Computed values

When PbSn5Te6 (C2/m) is calculated with r²SCAN (remark: without LO-TO splitting), the top optical phonon is 118 cm-1. When rhombohedral MgZn4SeTe4 (R3m, no. 160) is calculated with GGA-PBEsol (remark: without LO-TO splitting), the top optical phonon is 293 cm-1. We ran r2SCAN+D3(BJ) on tetragonal Bi2OS2 (P4/nmm, no. 129) ((001) in-plane biaxial strain of +1%) (remark: without LO-TO splitting) and found that its top optical phonon is 477 cm-1. We ran PET-OMat-S (machine-learned potential) on trigonal CsAgHfF6 (P312, no. 149) (+2.25% shear deformation between [1-100] and [11-20]) (remark: without LO-TO splitting) and found that its top optical phonon is 559 cm-1.